Q: What does r2SCAN+D3(BJ)-ATM give for In2GeSiO7 (Cm)?
A: The volume is 12.4 Å³/atom.

Task: estimate the r2SCAN result for Nb$_{5}$TaN$_{6}$ (Imm2, orthorhombic).
Answer: volume 10.9 Å³/atom

Q: What does PBEsol give for TiBaSb$_{2}$ (I4/mmm, tetragonal)?
A: The theoretical band gap is 0.00 eV.

Q: What does LDA give for Ge$_{2}$SbAlTe$_{5}$ (P3m1, trigonal) (P3m1 site ordering, fraction of unlike pairs = 10%) (remark: doubtful: it includes the strain energy of another functional's geometry)?
A: The energy relative to the P3m1 order with 20% unlike pairs is 21.31 meV/atom.

Q: What does SCAN give for PdRh (P4/mmm, tetragonal) (-3.6% strain applied along the [110] axis)?
A: The volume is 14.0 Å³/atom.

Task: estimate the BLYP result for NiPd$_{2}$PtSi$_{4}$ (Pm, monoclinic) (-1% isotropic strain within the (010) plane).
Answer: theoretical band gap 0.00 eV

Task: estimate the SevenNet-l3i5+D3(BJ) (machine-learned potential) result for ordered Ba$_{0.5}$Sr$_{0.5}$TiO$_{3}$ (P4/mmm, tetragonal) (P4/mmm site ordering, fraction of unlike pairs = 67%).
Answer: volume 12.4 Å³/atom

Task: estimate the rVV10 result for NiGeSe$_{2}$ (P4mm, tetragonal) (cell parameters taken from PbGeSe$_{2}$).
Answer: density of states within about 0.2 eV of the Fermi level 0.981 states/eV per atom, mean Fermi velocity 2.730 10⁵ m/s, spin polarisation near the Fermi level -47.84 % and largest spin moment on one atom 0.768 μB

Task: estimate the PBE result for NiCoFe (P2/m, monoclinic) (+1.6% strain applied along the [001] axis).
Answer: volume 11.3 Å³/atom

Q: What does HSE06@PBE give for ordered Ga$_{0.8}$Al$_{0.2}$P (I$\bar{4}$, tetragonal)?
A: The theoretical smallest direct gap is 3.039 eV.

Q: What does PET-OMAD-S (machine-learned potential) give for In3P2As (I-4m2)?
A: The bulk modulus is 61 GPa.

Task: estimate the GW (G0W0@PBE) result for elpasolite AlLiNa$_{2}$H$_{6}$.
Answer: theoretical band gap 4.93 eV

Q: What does GFN1-xTB (tight binding) give for ordered Al$_{0.5}$Ga$_{0.5}$As (Ima2, orthorhombic)?
A: The volume is 22.8 Å³/atom.

Q: What does PBE give for BiNa$_{2}$SbO$_{6}$ (R3, rhombohedral) (+1% biaxial (0001) strain at constant perpendicular cell length)?
A: The theoretical smallest direct gap is 1.491 eV.

Task: estimate the LDA result for Ni$_{3}$CoSi$_{8}$ (R$\bar{3}$m, rhombohedral) (+2% strain applied along the [100] axis).
Answer: density of states within about 0.4 eV of the Fermi level 0.216 states/eV per atom, energy relative to the unstrained cell 2.602 meV/atom and uniaxial stress, positive in tension 3.612 GPa

Q: What does PBEsol give for Re$_{2}$Hg$_{2}$O$_{7}$ (Fd$\bar{3}$m, cubic)?
A: The energy of formation is -1.13 eV/atom.

Q: What does PET-OMat-S (machine-learned potential) give for MnTiSr$_{2}$O$_{6}$ (P4/mmm, tetragonal) (under +4.5% shear between [110] and [001]) (remark: not the ground state)?
A: The energy relative to the unstrained cell is 7.962 meV/atom and the shear stress is 4.734 GPa.

Q: What does GW (G0W0@PBE) give for rock-salt BaSe (Fm-3m) (+1.5% biaxial strain in the (001) plane)?
A: The theoretical band gap is 3.05 eV.
In the lab, unstrained BaSe (Fm-3m) shows a band gap of 3.7 eV.

Task: estimate the PBEsol result for an isolated sheet of Sn$_{3}$Se$_{4}$S$_{2}$ (uniaxially strained in-plane by +1%, normal to a shortest lattice vector).
Answer: hole mass (harmonic mean over directions) 0.402 m_e, energy relative to the unstrained cell 0.670 meV/atom and uniaxial stress, positive in tension 0.614 N/m

Q: What does MACE-MPA-0 (machine-learned potential) give for Y2Ni3AsCl (R3m)?
A: The shear modulus (Hill average) is 18.66 GPa, the Young's modulus (Hill average) is 51.48 GPa, the elastic constant C11 is 116.5 GPa, the elastic constant C12 is 70.07 GPa, the elastic constant C13 is 44.73 GPa and the elastic constant C33 is 99.17 GPa.

Task: estimate the PBEsol result for Zn$_{3}$PSb (Pmm2, orthorhombic) (+2.4% isotropic strain within the (001) plane).
Answer: longest distance from Sb to its first shell of neighbours 2.724 Å and strain normal to the (001) plane -2.410 %

Task: estimate the PBEsol result for Ga$_{5}$SbP$_{2}$As$_{4}$ (R3, rhombohedral).
Answer: density 4.996 g/cm³, mean distance to the nearest neighbour 2.411 Å, lattice constant a 7.111 Å, lattice constant c 18.95 Å and mean distance from the Sb site to its 4 nearest neighbours 2.725 Å

Task: estimate the PBE result for Al$_{3}$YLa$_{2}$O$_{9}$ (Cmmm, orthorhombic) (+2.4% isotropic strain within the (001) plane).
Answer: mean electron mass 0.52 m_e

Task: estimate the PBE result for AuFe$_{2}$Ge$_{2}$ (Pmma, orthorhombic).
Answer: largest spin moment on one atom 2.120 μB

Q: What does PBEsol give for Ge$_{11}$Si (Cm, monoclinic) (-1% isotropic strain within the (010) plane)?
A: The lattice constant a is 17.21 Å, the lattice constant b is 4.033 Å, the lattice constant c is 7.944 Å, the density is 5.117 g/cm³, the mean distance to the nearest neighbour is 2.426 Å and the shortest distance from Si to its first shell of neighbours is 2.396 Å.

Task: estimate the PBE result for CaCl$_{2}$ (Fm$\bar{3}$m, cubic).
Answer: shear modulus (Hill average) 12.58 GPa, Young's modulus (Hill average) 34.09 GPa, elastic constant C11 86.94 GPa, elastic constant C12 15.09 GPa and elastic constant C44 5.09 GPa

Task: estimate the PET-MAD-S 1.6 (machine-learned potential) result for LaAgGa3 (I-4m2).
Answer: bulk modulus 76 GPa

Q: What does rev-vdW-DF2 give for TaC (P6$_{3}$/mmc, hexagonal)?
A: The lowest optical phonon at the zone centre (negative if imaginary) is 172.0 cm⁻¹.

Q: What does PBEsol give for ZrSiO$_{4}$ (F$\bar{4}$3m, cubic)?
A: The lowest optical phonon at the zone centre (negative if imaginary) is 49.18 cm⁻¹.

Task: estimate the PET-MAD-S 1.6 (machine-learned potential) result for ordered W$_{0.5}$Mo$_{0.5}$O$_{3}$ (P2$_{1}$, monoclinic) (-2% isotropic strain within the (001) plane).
Answer: energy relative to the unstrained cell 3.256 meV/atom and mean in-plane stress, positive in tension -0.013 GPa

Q: What does Tersoff (force field) give for zinc-blende SiC (+3.6% strain applied along the [110] axis)?
A: The energy relative to the unstrained cell is 19.70 meV/atom and the uniaxial stress, positive in tension is 17.13 GPa.

Task: estimate the EAM (force field) result for Ni$_{4}$Pd$_{4}$PtFe$_{3}$ (Pmm2, orthorhombic) (under +0.75% shear between [100] and [010]).
Answer: energy relative to the unstrained cell 0.165 meV/atom and shear stress 0.551 GPa